crystal, case, method, remark, result, expt.
"InGaAs (In content 18.75%)/GaAs heterojunction, coherently strained to (001)-oriented GaAs", -, HSE06 + spin-orbit coupling, -, conduction band step from In0.1875Ga0.8125As to GaAs 0.193 eV; valence band step from GaAs to In0.1875Ga0.8125As 0.077 eV; theoretical band gap of In0.1875Ga0.8125As 1.035 eV; theoretical band gap of GaAs 1.304 eV, -
SrTiO3(110) [Pm-3m] on a BiFeO3(11-20) [R3c] substrate, -, r2SCAN+rVV10 with HSE06 band edges, -, valence band step from BiFeO3 to SrTiO3 -0.36 eV; conduction band step from BiFeO3 to SrTiO3 -0.40 eV, the interface of SrTiO3 with BiFeO3: valence band offset 1 eV (BiFeO3's edge is the higher)
film of Sn(100) on corundum-type Ga2O3(11−20), -, r2SCAN+rVV10 with HSE06 band edges, -, n-type SBH 0.53 eV, -
Hf(0001) on CaCO3(10−14) (calcite structure), -, r2SCAN+rVV10, -, separation between the metal and substrate slabs 1.63 Å, -
P4mm BaTiO3(110) on Fm-3m Rb2Se(110), -, r2SCAN+rVV10, -, ideal work of separation 0.79 J m⁻²; shortest interatomic distance across the interface 2.77 Å; interfacial dipole shift 1.05 eV, -
Ag3Sb on Si(001), -, r²SCAN, -, interfacial energy 0.71 J m⁻², -
Mg/3C-SiC(110) interface, -, r²SCAN, -, interfacial energy 1.58 J m⁻², -
"AlGaN (Al content 75%)/InAlN (In content 12.5%) heterojunction, coherently strained to (10−10)-oriented AlN", -, HSE06 + spin-orbit coupling, -, conduction band step from Al0.75Ga0.25N to In0.125Al0.875N -0.388 eV; theoretical band gap of Al0.75Ga0.25N 4.989 eV; theoretical band gap of In0.125Al0.875N 4.607 eV, -
V3Pd/BP(001) interface, -, r²SCAN, -, interfacial energy 0.96 J m⁻², -
film of B0.9Ti0.1O1.55 on GaAs, -, r2SCAN with hybrid band edges, a learned potential made the glass; this method failed its lab check, conduction band step from GaAs to B0.9Ti0.1O1.55 2.68 eV; valence band step from B0.9Ti0.1O1.55 to GaAs 4.761 eV, -
Fm-3m TbTe(100) on Fm-3m CaS(100), -, r2SCAN+rVV10, -, shortest interatomic distance across the interface 3.09 Å; interfacial dipole shift 0.58 eV, -
TiNi3/InAs(100) interface, -, r²SCAN, -, interfacial energy 1.16 J m⁻², -
Pd2B(010) [Pnnm] grown on OsSi(100) [P213], -, r2SCAN+rVV10, -, shortest interatomic distance across the interface 2.03 Å; interfacial dipole shift -0.32 eV, -
R-3 YI3(0001) on R-3m UO2F2(0001), -, r2SCAN+rVV10 with HSE06 band edges, -, valence band step from UO2F2 to YI3 3.22 eV; conduction band step from UO2F2 to YI3 2.29 eV, -
selenium substituting for nitrogen at the Pd(001)/GaN(0001) interface, 0.71×10¹⁴ cm⁻², r²SCAN, an idealized interface; this method failed its lab check on Si and Ge, n-SBH shift relative to the undoped interface -0.08 eV, -
"SrZrO3/Sr0.5Pb0.5ZrO3 heterojunction, coherently strained to (001)-oriented Sr0.5Pb0.5ZrO3", -, a dielectric-dependent hybrid + spin-orbit coupling, this method failed a lab check: barrier for electrons, conduction band step from SrZrO3 to Sr0.5Pb0.5ZrO3 -0.380 eV, -
Sc/InAs(100) interface, -, r2SCAN with HSE06 band edges, this method failed a lab check: a barrier's change between two contacts on one III–V crystal; this method failed a lab check: a barrier's change between two nitrides or other such compounds on Si or Ge, n-type SBH -0.68 eV; p-type SBH 0.93 eV, -
Pn-3m Cu2O(110) on Imma Zn2SnO4(010) [spinel (110)], -, r2SCAN+rVV10 with HSE06 band edges, -, valence band step from Zn2SnO4 to Cu2O 1.14 eV; conduction band step from Zn2SnO4 to Cu2O 0.27 eV, -
I4/mcm Mo5Si3(100) on P-3m1 ZrTe2(0001), -, r2SCAN+rVV10, -, ideal work of separation 1.34 J m⁻²; shortest interatomic distance across the interface 2.67 Å; contact potential difference Φ(Mo5Si3) − Φ(ZrTe2) -0.75 eV, -
Hf5Ge3(10-10) [P63/mcm] grown on Bi2GeO5(110) [Cmc21], -, r2SCAN+rVV10, -, shortest interatomic distance across the interface 1.88 Å; interfacial dipole shift 1.38 eV, -
Sr2Si(010) [Pnma] on a SnSe(100) [Pnma] substrate, -, r2SCAN+rVV10 with HSE06 band edges, -, valence band step from SnSe to Sr2Si 0.41 eV; conduction band step from SnSe to Sr2Si 0.22 eV, -
F-43m InP(110) on P-4m2 InGaAs2(100) [zincblende (110)], -, r2SCAN+rVV10, -, work of separation W_sep 1.63 J m⁻²; shortest interatomic distance across the interface 2.37 Å; potential step due to the interface dipole -0.09 eV, -
P-4m2 CdZnTe2(100) [zincblende (110)] on F-43m GaSb(110), -, r2SCAN+rVV10 with HSE06 band edges, not checked against measurements, valence band step from GaSb to CdZnTe2 -0.74 eV; conduction band step from GaSb to CdZnTe2 0.18 eV, -
ScCu2Ga on AlGaN2(0001), -, r2SCAN with HSE06 band edges, this method failed its lab check, n-type SBH 1.52 eV; p-type SBH 2.66 eV, -
ZrO2 covered by Au3Ga, -, r2SCAN with HSE06 band edges, a learned potential made the glass; doubtful, p-type SBH 3.544 eV, -
Ti5Sn3/BeTe(001) interface, -, r²SCAN, -, interfacial energy 0.51 J m⁻², -
MoS2(0001) [R3m] grown on BaHI(001) [P4/nmm], -, r2SCAN+rVV10, -, ideal work of separation 0.21 J m⁻²; shortest interatomic distance across the interface 3.50 Å; interfacial dipole shift -0.12 eV, -
Pt3Ge(101) [I4/mcm] grown on SnO2(101) [P42/mnm], -, r2SCAN+rVV10, -, shortest interatomic distance across the interface 1.84 Å; interfacial dipole shift -0.98 eV, -
ML PtSe2 supported on Co(0001), -, r2SCAN+rVV10 with HSE06 band edges, "this method failed a lab check: a barrier's change between two contacts, against spectra", n-type SBH 1.057 eV; p-type SBH 0.684 eV, -
Al2O3 covered by InZn, -, r²SCAN, a learned potential made the glass, electrode work function (WF) after interface cleavage 3.999 eV; rigid work of separation 0.544 J m⁻², -
YB4(100) [P4/mbm] grown on BiCuS2(100) [Pnma], -, r2SCAN+rVV10, -, shortest interatomic distance across the interface 1.84 Å; interfacial dipole shift 0.16 eV, -
TaO2(100) [P42/mnm] grown on LaAsTe(001) [Pnma], -, r2SCAN+rVV10, this method failed a lab check: work of separation, ideal work of separation 1.12 J m⁻², -